Calculated properties

Crystal; System; Method; Remark; Result
bare (10-10) facet of hexagonal wurtzite ZnO; Cl atom (bonded to 2 Zn of the surface) of reacted MoO2Cl2 (split into ClMoO2 (on O and Zn) and Cl (on Zn)), coverage 0.75 per nm²; r2SCAN ΔSCF on r2SCAN+rVV10 geometries; "not checked against measurements; other products may be lower"; "chemical shift ΔEb of the chlorine 2p3/2 binding energy relative to chlorine bonded to molybdenum in MoO2Cl2 vapour -2.92 eV; initial-state contribution to the Cl 2p3/2 core-level shift relative to Cl bonded to Mo in gas-phase MoO2Cl2 -1.63 eV; final-state contribution to the Cl 2p3/2 core-level shift relative to Cl bonded to Mo in gas-phase MoO2Cl2 -1.29 eV"
hydroxylated monoclinic HfO2(001), with 7.6 bridging OH per nm²; "Cl atom (bonded to B; accepting an H bond from O; one of 2 alike) of intact adsorbed BCl3, coverage 0.95 per nm²"; PBEsol ΔSCF on r2SCAN+rVV10 geometries; not checked against measurements; chemical shift ΔEb of the chlorine 2p3/2 binding energy relative to chlorine bonded to boron in BCl3 vapour -2.55 eV
hydroxylated (-111) surface of monoclinic ZrO2 with 4.5 bridging OH groups per nm²; "Cl atom (in CH3AlCl; bonded to Al, and to Zr of the surface) of the adsorbed product of the step O-H* + AlMe2Cl → O-AlMeCl* + CH4, coverage 0.75 per nm²"; r2SCAN ΔSCF on r2SCAN+rVV10 geometries; "not checked against measurements; the product may have lower forms"; "gas-phase-referenced Cl 2p3/2 CLS (Me2AlCl, Cl bonded to Al) -1.34 eV; initial-state part of the Cl 2p3/2 shift (relative to Cl bonded to Al in gaseous AlMe2Cl) 0.06 eV; final-state (screening) part of the Cl 2p3/2 shift (relative to Cl bonded to Al in gaseous AlMe2Cl) -1.40 eV"
amorphous Al2O3 surface at a coverage of 7.2 F atoms per nm²; "Cl atom (bonded to Ta; Cl-Ta 2.33 Å) of intact adsorbed TaCl5, coverage 0.90 per nm²"; HSE06 ΔSCF on r2SCAN+rVV10 geometries; "not checked against measurements; one small patch, and a learned potential made the glass; the surface is metastable, as it has a lower form; a bond of the surface opens"; EB(Cl 2p3/2) minus mean EB of the 5 Cl bonded to Ta in gaseous TaCl5 -1.20 eV
Ge(100)-(2×1), with one H on each dimer atom; "Cl atom (in Cl5Si2; bonded to Si; one of 5 alike) of the adsorbed product of the step Ge-H* + Si2Cl6 → Ge-Si(SiCl3)Cl2* + HCl (SiCl3 = trichlorosilyl), coverage 0.78 per nm²"; HSE06 ΔSCF on r2SCAN+rVV10 geometries; "not checked against measurements; the product may have lower forms"; chemical shift ΔEb of the chlorine 2p3/2 binding energy relative to chlorine bonded to silicon in Si2Cl6 vapour -1.56 eV
adsorbate-free Co(0001); "Cl atom (in Cl4W; bonded to W) of the adsorbed product of the step WCl5 → WCl4* + Cl*, coverage 1.19 per nm²"; r2SCAN ΔSCF on r2SCAN+rVV10 geometries; "not checked against measurements; the program warned about the relaxation's electronic state; the product may have lower forms"; "BE(Cl 2p3/2) + Φ(adsorbate-free surface) − BE(Cl 2p3/2, Cl bonded to H in HCl gas) -4.24 eV; Cl 2p3/2 BE shift, initial-state part (adsorbate-free surface WF added, reference: Cl bonded to H in gas-phase HCl) -0.23 eV; Cl 2p3/2 BE shift due to final-state effects, referenced to Cl bound to H in HCl vapor (WF of the adsorbate-free surface added to the BE) -4.01 eV"
adsorbate-free Mo(110); Cl atom (bonded to Al, and to Mo of the surface) of intact adsorbed AlMeCl2, coverage 0.89 per nm²; RPBE ΔSCF on r2SCAN+rVV10 geometries; "not checked against measurements; at best metastable, as a reacted form is lower"; core-level Cl 2p3/2 binding-energy shift (relative to Cl bonded to Al in gaseous AlMeCl2, after adding the adsorbate-free surface's work function) -2.42 eV
gaseous trichloro(methyl)silane (SiMeCl3); "Cl atom (bonded to Si; one of 3 alike), isolated molecule"; CCSD(T) with a fixed core hole on r2SCAN+rVV10 geometries; -; chemical shift ΔEb of the chlorine 2p3/2 binding energy relative to chlorine bonded to hydrogen in HCl vapour -1.01 eV
adsorbate-free Al(111); "Cl atom (bonded to Si, and to Al of the surface; one of 2 alike) of intact adsorbed SiHCl3, coverage 0.91 per nm²"; PBEsol ΔSCF on r2SCAN+rVV10 geometries; "not checked against measurements; partly dissociated, with a bond stretched by over 18%; at best metastable, as a reacted form is lower"; BE(Cl 2p3/2) + Φ(adsorbate-free surface) − BE(Cl 2p3/2, Cl bonded to Si in SiHCl3 gas) -3.70 eV
adsorbate-free Pt(111); "Cl atom (in Cl3Si; bonded to Si; one of 3 alike) of the adsorbed product of the step SiCl4 → SiCl3* + Cl*, coverage 0.94 per nm²"; RPBE ΔSCF on r2SCAN+rVV10 geometries; "not checked against measurements; the program warned about the relaxation's electronic state; the product may have lower forms"; BE(Cl 2p3/2) + Φ(adsorbate-free surface) − BE(Cl 2p3/2, Cl bonded to Si in SiCl4 gas) -2.36 eV
bare Si0.5Ge0.5(100), with buckled dimers (p(2×2)); "Cl atom (in ClH2Si; bonded to Si) of reacted SiH2Cl2 (split into ClH2Si (on Ge) and Cl (on Si)), coverage 0.82 per nm²"; r2SCAN ΔSCF on r2SCAN+rVV10 geometries; "not checked against measurements; one random arrangement of the alloy; other products may be lower"; "chemical shift ΔEb of the chlorine 2p3/2 binding energy relative to chlorine bonded to silicon in SiH2Cl2 vapour -1.88 eV; initial-state contribution to the Cl 2p3/2 core-level shift relative to Cl bonded to Si in gas-phase SiH2Cl2 0.08 eV; final-state contribution to the Cl 2p3/2 core-level shift relative to Cl bonded to Si in gas-phase SiH2Cl2 -1.96 eV"
β-Si3N4(0001) surface with 6.0 NH2 and 6.0 NH groups per nm²; "Cl atom (in Cl2OV; bonded to V; one of 2 alike) of the adsorbed product of the step N-H* + VOCl3 → N-VOCl2* + HCl, coverage 0.67 per nm²"; PBEsol ΔSCF on r2SCAN+rVV10 geometries; "not checked against measurements; the product may have lower forms; less sure, as electrons probably drifted into a level that the hole pulls down"; chemical shift ΔEb of the chlorine 2p3/2 binding energy relative to chlorine bonded to vanadium in VOCl3 vapour -3.03 eV
clean (100) surface of silicon with p(2×2) ordering of buckled dimers; "Cl atom (in Cl3W; bonded to W, and to Si of the surface; one of 2 alike) of reacted WCl5 (split into Cl3W (on Si) and 2 × Cl (on Si)), coverage 0.85 per nm²"; r2SCAN ΔSCF on r2SCAN+rVV10 geometries; "not checked against measurements; other products may be lower"; "chemical shift ΔEb of the chlorine 2p3/2 binding energy relative to chlorine bonded to hydrogen in HCl vapour -2.54 eV; initial-state contribution to the Cl 2p3/2 core-level shift relative to Cl bonded to H in gas-phase HCl 1.16 eV; final-state contribution to the Cl 2p3/2 core-level shift relative to Cl bonded to H in gas-phase HCl -3.70 eV"
(0001)-oriented AlN with three-quarters of a monolayer of fluorine atoms, referenced to the topmost aluminum layer; "Cl atom (bonded to Al, and to Al of the surface; Cl-Al 2.56 Å, Cl-surface Al 2.21 Å) of intact adsorbed AlCl3, coverage 1.00 per nm²"; HSE06 ΔSCF on r2SCAN+rVV10 geometries; "not checked against measurements; the slab has an unscreened polarization field; partly dissociated, with a bond stretched by over 18%; at best metastable, as a reacted form is lower; a bond of the surface opens"; chemical shift ΔEb of the chlorine 2p3/2 binding energy relative to chlorine bonded to aluminum in AlCl3 vapour -1.12 eV
α-cristobalite SiO2(101) surface with 4.9 single silanol groups per nm²; "Cl atom (in Cl2Si; bonded to Si; accepting an H bond from O; one of 2 alike) of the adsorbed product of the step O-H* + O-SiCl3* → (O)2SiCl2* + HCl (earlier: SiCl4 binds at O-H and loses Cl as HCl), coverage 0.61 per nm²"; PBEsol ΔSCF on r2SCAN+rVV10 geometries; "not checked against measurements; the product may have lower forms"; chemical shift ΔEb of the chlorine 2p3/2 binding energy relative to chlorine bonded to silicon in SiCl4 vapour -0.27 eV
bare InP (110) substrate; "Cl atom (in Cl3Si; bonded to Si; Cl-Si 2.03 Å; one of 4 alike) of the adsorbed product of the step Si2Cl6 → SiCl3* + SiCl3* (SiCl3 = trichlorosilyl), coverage 0.68 per nm²"; HSE06 ΔSCF on r2SCAN+rVV10 geometries; "not checked against measurements; the product may have lower forms"; chemical shift ΔEb of the chlorine 2p3/2 binding energy relative to chlorine bonded to silicon in Si2Cl6 vapour -1.40 eV
bare bixbyite In2O3(111); Cl atom (bonded to 2 In of the surface) of reacted TaCl5 (split into Cl4Ta (on In and O) and Cl (on In)), coverage 0.56 per nm²; HSE06 ΔSCF on r2SCAN+rVV10 geometries; "not checked against measurements; other products may be lower"; EB(Cl 2p3/2) minus mean EB of the 5 Cl bonded to Ta in gaseous TaCl5 -2.63 eV
bare NiSi (010) substrate (Pnma axes, b < a, c); "Cl atom (bonded to Si of the surface; one of 2 alike) of intact adsorbed InCl3, coverage 0.89 per nm²"; PBEsol ΔSCF on r2SCAN+rVV10 geometries; "not checked against measurements; the thin slab distorts; the surface is metastable, as it has a lower form; partly dissociated, with a bond stretched by over 18%; at best metastable, as a reacted form is lower"; BE(Cl 2p3/2) + Φ(adsorbate-free surface) − BE(Cl 2p3/2, Cl bonded to In in InCl3 gas) -2.32 eV
GaN(10-10), with one F on each top Ga and one H on each top N; "Cl atom (in Cl4Hf; bonded to Hf, and to Ga of the surface; accepting an H bond from N) of reacted HfCl4 (turned into Cl4FHf (with F from the slab, on F and Ga)), coverage 1.01 per nm²"; PBEsol ΔSCF on r2SCAN+rVV10 geometries; "not checked against measurements; other products may be lower"; chemical shift ΔEb of the chlorine 2p3/2 binding energy relative to chlorine bonded to hafnium in HfCl4 vapour -0.85 eV
adsorbate-free Rh(111); "Cl atom (in Cl3MoO; bonded to Mo, and to Rh of the surface; one of 2 alike) of the adsorbed product of the step MoOCl4 → MoOCl3* + Cl*, coverage 1.01 per nm²"; r2SCAN ΔSCF on r2SCAN+rVV10 geometries; "not checked against measurements; the product may have lower forms"; "BE(Cl 2p3/2) + Φ(adsorbate-free surface) − BE(Cl 2p3/2, Cl bonded to Mo in MoOCl4 gas) -2.21 eV; Cl 2p3/2 BE shift, initial-state part (adsorbate-free surface WF added, reference: Cl bonded to Mo in gas-phase MoOCl4) 0.07 eV; Cl 2p3/2 BE shift due to final-state effects, referenced to Cl bound to Mo in MoOCl4 vapor (WF of the adsorbate-free surface added to the BE) -2.28 eV"